{"formula": "tetragonal CuGa5Se8", "sg": "No. 111", "xc": "DFT-r2SCAN", "theoretical electronic band gap [eV]": 0.80}
{"formula": "cubic HfIrPdZn", "sg": "No. 216", "xc": "DFT-r2SCAN", "electron occupation of the 3d subshell per zinc atom": 10, "E_F-referenced center of mass of the occupied Zn 3d partial DOS [eV]": -7.39}
{"formula": "rhombohedral MgTi4S8", "sg": "No. 166", "xc": "DFT-r2SCAN", "E_f [eV per atom]": -1.56}
{"formula": "tetragonal Ni15IrZn4", "sg": "No. 123", "xc": "DFT-r2SCAN", "Fermi-level density of states g(E_F) in the presence of SOC [per eV per atom]": 0.71, "atomization energy per atom with SOC [eV per atom]": 4.13}